Computed values

Formula & Space group & Theory & Width of hyperbolic range [eV] & Mean interband ε2 from 800 to 2500 nm \\
\hline
CeIr5 & P6/mmm & r2SCAN & 0.00 & 82 \\